Calculated properties

r2SCAN+rVV10 gives Cu2ZnSiSeS3 (space group Cm, #8) a magnetic moment of 0.00 μB per atom.

r2SCANh gives ordered Ag2Sn0.125Si0.875S3 (space group P1, #1) a magnetic moment of 0.00 μB per atom.

r2SCAN meta-GGA predicts that Ba3SnO5 (space group I4/mcm, #140) has a magnetic moment of 0.00 μB per atom.

r2SCAN+U gives potassium peroxychromate (K3Cr(O2)4) (space group I-42m, #121) (remark: the magnetic order is undecided) a magnetic moment of 0.08 μB per atom.